Q: What does PBEsol ΔSCF on r2SCAN+rVV10 geometries give for a surface Ge atom (bonded to 2 Si and Ge, and to Hf of the adsorbate; 0.2 Å below the adsorbate-free surface's top heavy atom) beside intact adsorbed Hf(NMe2)4 on adsorbate-free (100) surface of Si0.5Ge0.5 with p(2×2)-ordered tilted dimers (areal coverage of 0.82 per square nanometer) (remark: its lab check passed, but had no case like this; one random arrangement of the alloy; a 3p hole stands in for the 3d one; a bond of the surface opens)?
A: The core-level Ge 3d5/2 binding energy (from the vacuum level of the adsorbate-free surface, calibrated to one measured line) is 33.43 eV and the core-level Ge 3d5/2 binding-energy shift (relative to the substrate's own line) is -0.50 eV.

Q: What does r2SCAN ΔSCF on r2SCAN+rVV10 geometries give for a surface Ge atom (bonded to 3 Ge, and to Cl of the adsorbate; 0.6 Å below the adsorbate-free surface's top heavy atom; one of 2 alike) beside the adsorbed product of the step TiCl4 → TiCl3* + Cl* on p(2×2) asymmetric-dimer reconstruction of clean Ge(100) (areal coverage of 0.78 per square nanometer) (remark: its lab check passed, but had no case like this; a 3p hole stands in for the 3d one; the product may have lower forms)?
A: The core-level Ge 3d5/2 binding energy (from the vacuum level of the adsorbate-free surface, calibrated to one measured line) is 34.21 eV, the core-level Ge 3d5/2 binding-energy shift (relative to the substrate's own line) is 0.41 eV, the initial-state part of the Ge 3d5/2 shift (relative to the substrate's own line) is 0.26 eV and the final-state (screening) part of the Ge 3d5/2 shift (relative to the substrate's own line) is 0.15 eV.